Calculated properties

Cd2Al7GeAs8S2 (Cm, #8), far pair | r2SCAN+D3(BJ) (remark: doubtful) | cell spin magnetic moment 0.222 Bohr magnetons | maximum site-projected spin moment 0.086 Bohr magnetons
scandium(III) selenide (C2/c, #15), neutral vacant Se site (site 2 of 2), 30-atom cell | DFT (PBEsol) (remark: doubtful: the moment doesn't fit the electron count, so bands are partly filled on this k-mesh) | cell spin magnetic moment 1.04 Bohr magnetons | maximum site-projected spin moment 0.113 Bohr magnetons